Crystal, Space group, Case, observed, Functional, Remark, Result
PdPt2Sb2, "R-3m, No. 166", "+2% uniaxial strain along [1-100], other dimensions held", -, hybrid DFT (HSE06), -, calculated band gap 0.00 eV
AlSn3C3N, Pm, -, -, hybrid DFT (HSE06), -, calculated band gap 1.83 eV
ordered Cs0.5Na0.5S, "Imm2, No. 44", -, -, M05-2X, -, calculated band gap 4.65 eV
YCuTl5, P4/mmm, -, -, DFT-PBEsol, -, N(E) within ~0.2 eV of E_F 0.517 states/eV per atom
AgAuSrSnCl6, "R3, No. 146", -, -, DFT (r2SCAN), -, ρ 4.135 g/cm^3; mean distance to the closest neighbouring atom 2.624 angstrom; lattice parameter along the a axis 7.055 angstrom; mean Ag–neighbor distance (6 nearest neighbors) 2.773 angstrom; mean Au–neighbor distance (6 nearest neighbors) 3.175 angstrom
V, Im-3m, +1.5% uniaxial strain along [111], "unstrained V (bcc, Im-3m): a = 3.028 Å; unstrained V (cubic, Im-3m): density = 6 g/cm³", DFT (r2SCAN), -, lattice parameter along the a axis 2.984 angstrom; ρ 6.371 g/cm^3; mean distance to the closest neighbouring atom 2.572 angstrom; distance from vanadium to the closest atom in its first coordination shell 2.572 angstrom; maximum distance from V to its first-shell neighbors 2.621 angstrom; mean strain normal to the load axis -0.647 %
Hf2ZnN, "R-3m, No. 166", -, -, DFT (r2SCAN), -, ΔH_f -1.05 eV per atom
In7N2P4As, "R3m, No. 160", -, -, DFT-PBEsol, -, bulk modulus B 73 GPa
TaNbWAg3, "Pm, No. 6", -, -, DFT (r2SCAN), -, ρ 12.78 g/cm^3; mean distance to the closest neighbouring atom 2.686 angstrom; lattice parameter along the a axis 5.300 angstrom; unit cell dimension b 2.726 angstrom; lattice constant c 7.102 angstrom; lattice angle β of the conventional cell 98.45 deg
LiAgPb2I6, "R3, No. 146", at 6 GPa, -, DFT (r2SCAN), -, static k value 13.6
Hf2WCu, "P4/mmm, No. 123", on the lattice of Ti2WCu, -, hybrid DFT (HSE06), -, calculated band gap 0.00 eV
LaPt4Ag, "P-6m2, No. 187", -, -, DFT-PBEsol, without LO-TO splitting, highest optical phonon frequency at Γ 228 cm-1